DFT (r2SCAN) run on Ga7P3As3Sb (space group R3m), under uniaxial strain of +1.2% in the [0001] direction finished: strain energy = 1.462 meV/atom, longitudinal stress in uniaxial tension (+) or compression (−) = 1.742 GPa
r2SCAN+D3(BJ)-ATM run on Ba4P2ClBr (space group P2/m) (remark: doubtful) finished: harmonic mean of the directional hole effective masses = 1.625 m_e
DFT (PBEsol) run on La-Cu-Al-Ga compound LaCuAl2Ga (space group I4mm) finished: V/N = 19 Å3/atom
DFT (PBEsol) run on InGa5BAs7 (space group R3m), under uniaxial strain of -3% in the [0001] direction finished: strain energy = 8.934 meV/atom, longitudinal stress in uniaxial tension (+) or compression (−) = -4.285 GPa
DFT (PBEsol) run on MgCd6Se5Te2 (space group R3m) finished: E_form = -0.6 eV/atom
DFT (LDA) run on cadmium copper oxide (CdCuO2) (space group I-42d) finished: net spin moment = 0.2 μ_B/atom
DFT (PBEsol) run on Pt2P3N (space group P21), -3% uniaxial strain along [010] (remark: without LO-TO splitting) finished: ω_max(Γ) = 702 cm⁻¹
r2SCAN+SOC run on Ca-Y-Pt compound CaYPt2 (space group P4/mmm) finished: E_form = -1.1 eV/atom
DFT (PBEsol) run on Mo4Cu (space group I4/m), on the lattice of Mo4Ag finished: density of states within about 0.2 eV of the Fermi energy = 0.920 states/eV per atom, directionally averaged bare plasma frequency = 4.616 eV, in-plane Drude plasma frequency = 4.336 eV, ħω_p,c = 5.130 eV, ρ_0λ averaged over transport directions = 9.337 10⁻¹⁶ Ω m², product of resistivity and electron mean free path in the ab plane = 10.55 10⁻¹⁶ Ω m²
LDA (VWN) run on Pd-Ag compound PdAg3 (space group Pm-3m) finished: Fermi-surface average of v_F = 8.859 10⁵ m/s
rVV10 run on ZrNb2ReS8 (space group P3m1), +1.6% biaxial strain in the (0001) plane finished: spin polarization near the Fermi level = -9.15 %, maximum site-projected spin moment = 0.358 μ_B, strain energy = 6.958 meV/atom, average in-plane normal stress (+ tensile, − compressive) = 3.347 GPa
r2SCAN0 run on barium nickel fluoride (BaNiF6) (space group R-3m) finished: calculated band gap = 4.9 eV
SevenNet-l3i5 (machine-learned potential) run on V-Ni-Pd compound V4NiPd (space group Cmmm), biaxial ε_∥ = +1.5%, (001) plane finished: lowest optical phonon frequency at Γ (imaginary shown as negative) = 31.91 cm⁻¹
PET-OMAD-S (machine-learned potential) run on rock-salt YSe (space group Fm-3m) finished: Hill-averaged shear modulus G_H = 24.12 GPa, isotropic Young's modulus in the Voigt–Reuss–Hill (VRH) scheme = 65.51 GPa, C11 = 201.4 GPa, C12 = 14.75 GPa, C44 = 4.93 GPa, highest zone-center phonon frequency of the computed cell = 209.5 cm⁻¹
PET-OMat-S (machine-learned potential) run on lithium cobalt phosphide (LiCo6P4) (space group P-6m2) finished: E_form = -0.7 eV/atom
DFT (PBEsol) run on Mg-Ni-Ag-In compound MgNiAgIn (space group F-43m) finished: density of states within about 0.2 eV of the Fermi energy = 0.385 states/eV per atom, Fermi-surface average of v_F = 8.807 10⁵ m/s, Hill-averaged shear modulus G_H = 32.72 GPa, isotropic Young's modulus in the Voigt–Reuss–Hill (VRH) scheme = 88.65 GPa, C11 = 117.8 GPa, C12 = 93.59 GPa